[r2SCAN+DMFT at 600 K with a fixed double counting] cubic LiMn₂In in Fm3̄m, #225, double counting: fixed, bands: r2scan, kelvin: 600: relative DMFT spectral weight of the magnetic ions at the poorer gap edge (taken as 0 for no gap or a gap set by a wide band) = 0.00 %, DMFT average long-lived local moment per Mn atom = 3.68 μ_B
[r2SCAN+DMFT at 600 K with a fixed double counting] rhombohedral TiW₈Mn in R3̄m, #166, double counting: fixed, bands: r2scan, kelvin: 600: relative DMFT spectral weight of the magnetic ions at the poorer gap edge (taken as 0 for no gap or a gap set by a wide band) = 0.00 %